DFT results

tetragonal intermetallic MgAg₆Sn (space group P4/mmm, No. 123), (2 0 1)-oriented surface by r²SCAN -> surface energy 0.78 J/m2
tetragonal intermetallic YPt₂Al₂ (space group I4/mmm, No. 139) by r²SCAN -> volume 18.5 Å³/atom
orthorhombic intermetallic TaCuAl (space group Amm2, No. 38) by r²SCAN -> formation energy -0.29 eV/atom
BeAl2S4 (space group I-42m), element: Be, hole: whole by r²SCAN, with a whole hole -> first inflection of the Be K edge with a whole hole 115.4 eV, first peak of the Be K edge with a whole hole 116.8 eV, cross-section at the first peak of the Be K edge with a whole hole 10.530 Mb, tallest peak of the Be K edge with a whole hole 116.8 eV